Q: What does PBEsol+DMFT give for the Ta-Ru compound Ta$_3$Ru in Pm$\bar{3}$n?
A: The largest persistent d-electron local moment in the paramagnet is 0.087 μ_B and the largest instantaneous d-shell magnetic moment is 1.549 μ_B.

Task: estimate the r2SCAN result for the (10-10) surface of Ru4Pt in P63/mmc (9.4 Å film).
Answer: surface energy σ 2.8 J m⁻²